Calculated properties

DFT (LDA) predicts that hexagonal chromium nitride [P$\bar{6}$m2] has a calculated band gap of 0.0 eV.
MACE-MPA-0+D3(BJ) (machine-learned potential) predicts that tetragonal KBaHgSb [P4/nmm] has a volume of 35 Å³ per atom.
DFT-PBEsol predicts that rhombohedral HgZn$_4$Te$_5$ [R3m] (+1% uniaxial strain parallel to [0001]) has a calculated band gap of 0.4 eV.
DFT-r2SCAN gives monoclinic Mn$_3$Ni$_2$IrSi$_6$ [C2/m] a density of states within about 0.4 eV of the Fermi level of 0.413 states/eV per atom, a shear modulus (Hill average) of 74.13 GPa, a Young's modulus (Hill average) of 201.8 GPa, a Poisson's ratio (Hill average) of 0.361, a longitudinal speed of sound in a polycrystal of 6.524 km/s and a transverse speed of sound in a polycrystal of 3.039 km/s.
PET-OMat-S (machine-learned potential) predicts that Nb6V7 [R-3m] (remark: without LO-TO splitting) has a highest zone-center phonon of 323 cm⁻¹.
DFT-HSE06 gives SnSb2Te4 [R-3m] (+1.5% uniaxial strain along [1-100], other dimensions held) a calculated smallest direct gap of 0.510 eV.
DFT-HSE06 gives tetragonal CdZrN$_2$ [I4$_1$/amd] (+1% uniaxial strain parallel to [001]) a calculated band gap of 1.5 eV.
DFT-PBEsol predicts that Mg4Sc6HfZr [I4/mmm] (-1% biaxial strain in the (001) plane) has a volume of 23 Å³ per atom.
DFT-r2SCAN predicts that monoclinic cobalt digermanide [C2/m] ((001)-plane biaxial strain: +3%, cell clamped out of plane) has a mean distance to the nearest neighbour of 2.445 Å, a shortest distance from Co to its first shell of neighbours of 2.403 Å and a longest distance from Co to its first shell of neighbours of 2.623 Å.
DFT-PBEsol predicts that alpha-tin monosulfide [Pnma] (remark: doubtful: it relaxed to a cell whose proportions differ from the given one's by over 8%) has a hole mass (harmonic mean over directions) of 0.219 m_e. In experiments on it, the hole mass is 0.95 m_e (orthorhombic, density-of-states).
MACE-MPA-0 (machine-learned potential) gives Li2HgSiS3Se [Cm] a bulk modulus of 36 GPa.
optB88-vdW predicts that CrB-type YGe [Cmcm] has a formation energy of -0.9 eV per atom.